Cd5Be3S7Te (Cm, No. 8) / PBEsol / directionally averaged hole effective mass (harmonic mean) 0.509 m₀ / median of the energy distribution of optical transitions 5.567 eV
ordered CdS0.2Se0.2Te0.6 (R3m, No. 160) / r2SCAN / directionally averaged hole effective mass (harmonic mean) 0.233 m₀
MgGeO3 (P21/m), at 1 GPa / rev-vdW-DF2 / directionally averaged hole effective mass (harmonic mean) 3.932 m₀
Lu2NiZnO6 (C2/m, No. 12) / HSE06 (remark: doubtful) / directionally averaged hole effective mass (harmonic mean) 0.952 m₀
BaMgAg2P2O8 (P-3, No. 147) / LDA (remark: doubtful) / directionally averaged hole effective mass (harmonic mean) 1.628 m₀
ordered NbCoSi0.5Ge0.5 (P-4m2, No. 115) / LDA (remark: doubtful) / directionally averaged hole effective mass (harmonic mean) 0.544 m₀
BaP2O4H4 (Ccce, No. 68) / BLYP+D3(BJ) (remark: doubtful: it relaxed to a cell whose proportions differ from the given one's by over 8%) / directionally averaged hole effective mass (harmonic mean) 1.364 m₀
ordered Ba0.5Sr0.5HBr2 (P1, No. 1), ordered P1 structure with 67% unlike-atom pairs / PBEsol / directionally averaged hole effective mass (harmonic mean) 3.381 m₀ / energy relative to the Pm ordering 1.451 meV per atom
AuAlSe2 (R-3m, No. 166) / vdW-DF2 (remark: doubtful) / directionally averaged hole effective mass (harmonic mean) 0.585 m₀
Zn2TiO4 (P4322), +1.5% biaxial strain in the (001) plane, other dimensions held / PBEsol (remark: doubtful) / directionally averaged hole effective mass (harmonic mean) 2.061 m₀
Rb4O8ICl3 (Imm2), +2% uniaxial strain along [010] / HLE16 (remark: doubtful) / directionally averaged hole effective mass (harmonic mean) 3.045 m₀
ZnS (P3m1, No. 156) / r2SCAN / directionally averaged hole effective mass (harmonic mean) 0.427 m₀; vs experiment: ZnS (phase not stated): hole mass 0.58 m_e
Pb5HgO6 (C2/m, No. 12) / r2SCAN / directionally averaged hole effective mass (harmonic mean) 0.540 m₀
AuAgS4 (P2/c, No. 13) / SCAN / directionally averaged hole effective mass (harmonic mean) 0.565 m₀
BaCu2TiS4 (I222, No. 23), 4.5 GPa / PBEsol (remark: doubtful: the gap is so narrow that the bands may be inverted) / directionally averaged hole effective mass (harmonic mean) 0.201 m₀
ZnGaAlS4 (I-4, No. 82), 1 GPa / LDA / directionally averaged hole effective mass (harmonic mean) 0.459 m₀
CaYPTe (R3m, No. 160) / PBEsol (remark: doubtful: the gap is so narrow that the bands may be inverted) / directionally averaged hole effective mass (harmonic mean) 0.242 m₀
BaSr2ZnTe4 (P2/m, No. 10) / MS-PBEl (remark: doubtful) / directionally averaged hole effective mass (harmonic mean) 0.377 m₀
PtS (P4_2/m, No. 84), sheared by +0.75% between the [100] and [001] axes / GFN1-xTB (tight binding) (remark: doubtful) / directionally averaged hole effective mass (harmonic mean) 0.744 m₀
Pb3Ti2SnO9 (Cm, No. 8), uniaxial [001] strain of -1.5% / AM05 / directionally averaged hole effective mass (harmonic mean) 0.631 m₀
GaNbO4 (C2/m), +0.75% uniaxial strain along [100] / PBEsol (remark: doubtful) / directionally averaged hole effective mass (harmonic mean) 2.442 m₀
Hf2Ni2AlAs (I-42d) / r2SCAN / directionally averaged hole effective mass (harmonic mean) 0.618 m₀
C7H7ClO4 (P-1, No. 2), (010) biaxial strain, ε = +3% / r2SCAN+D3(BJ) (remark: doubtful) / directionally averaged hole effective mass (harmonic mean) 5.360 m₀
PbMn2F6 (P-31m), on the lattice of PbCo2F6 / r2SCAN+rVV10 (remark: doubtful) / directionally averaged hole effective mass (harmonic mean) 3.038 m₀